When monoclinic Co2IrNi4PtSi8 (Pm) is calculated with PBEsol (remark: doubtful: it includes the strain energy of another functional's geometry), the energy of mixing from CoPtNi2Si4 and CoIrNi2Si4 in the P21/m structure is -1.085 meV/atom.